Simulation summary

Calculations on a free-standing 2D crystal of SnSSe (two layers, turned 180°, S over S) with optB86b-vdW yield an interlayer binding energy of the bilayer of 0.320 J/m2. With SevenNet-l3i5+D3(BJ) (machine-learned potential), we obtain for a free-standing 2D crystal of HfSe2 (two layers, parallel, Se over Se) an interlayer binding energy of the bilayer of 0.258 J/m2. Calculations on a free-standing 2D crystal of BiSbSe3 (two layers, turned 180°, Se over Bi) with HSE06 (remark: doubtful: it includes the strain energy of another functional's geometry) yield an interlayer binding energy of the bilayer of -0.046 J/m2. Calculations on a free-standing 2D crystal of SbBiSeTe2 (two layers, turned 180°, Te over Se) with PBE+D3 yield an interlayer binding energy of the bilayer of 0.342 J/m2. With LDA, we obtain for a free-standing 2D crystal of BiSbSe2Te (two layers, parallel, Se over Te) an interlayer binding energy of the bilayer of 0.326 J/m2. With PBE+D3(BJ), we obtain for a sheet of Al2TeSe (two layers, parallel, Se over Te) an interlayer binding energy of the bilayer of 0.184 J/m2. Calculations on a sheet of InSe (two layers, turned 180°, Se over In) with PBE+D4 yield an interlayer binding energy of the bilayer of 0.298 J/m2. Calculations on a sheet of InSbTe3 (two layers, turned 180°, Te over a deeper Te) with PBE+D3(BJ) yield an interlayer binding energy of the bilayer of 0.418 J/m2.